First-principles data

Task: estimate the r2SCAN+rVV10 result for defect chalcopyrite zinc indium selenide (evaluated at temperature T = 600 K).
Answer: frequency below which heat is carried (50%) 34 cm-1 and frequency below which heat is carried (90%) 65 cm-1

Task: estimate the DFT-r2SCAN result for orthorhombic ruthenium diboride (evaluated at temperature T = 600 K).
Answer: frequency below which heat is carried (50%) 137 cm-1 and frequency below which heat is carried (90%) 235 cm-1